First-principles data

Within one-shot HSE06 on r²SCAN+rVV10 orbitals and geometries, a free-standing Hf0.5Zr0.5O2 slab (parent phase: polar orthorhombic Pca21, orientation: (111), cation layers: 5) (polarization along c, alternating Hf and Zr planes, 1 O per 45 Å² cell on each surface replaced by 2 Cl each) (remark: not checked against measurements; it may have no barrier to the lower form; only metastable; the k-mesh can miss a band edge) is found to have a bulk-referenced electron affinity (positive polarization face) of 1.77 eV and an electron affinity from the bulk CBM at the negative polar surface of 3.97 eV.

a self-supporting (100)-cut sheet of tetragonal anatase (I41/amd) TiO2 made up of 8 layers of cations (biaxial strain ε = +2%, bare surfaces) was studied in one-shot HSE06 on r²SCAN+rVV10 orbitals and geometries (remark: not checked against measurements; one-shot gaps come out too wide in this compound; the k-mesh can miss a band edge), where its electron affinity (EA) based on the bulk conduction band edge, averaged over the top and bottom surfaces equals 4.02 eV.

an isolated slab with 5 metal-atom layers built from bulk P21/c HfO2 in the (-111) orientation (adsorbate density 2 H2O/44 Å² on each face) was studied in r²SCAN+rVV10 (remark: not checked against measurements; sensitive to the arrangement of H; the k-mesh can miss a band edge), where its electron affinity (EA) based on the bulk conduction band edge, averaged over the top and bottom surfaces equals 1.98 eV.

an isolated slab with 5 metal-atom layers built from bulk P21/c ZrO2 in the (111) orientation (biaxial strain ε = -1.5%, bare surfaces) was studied in one-shot HSE06 on r²SCAN+rVV10 orbitals and geometries (remark: not checked against measurements; the k-mesh can miss a band edge), where its electron affinity (EA) based on the bulk conduction band edge, averaged over the top and bottom surfaces equals 2.63 eV.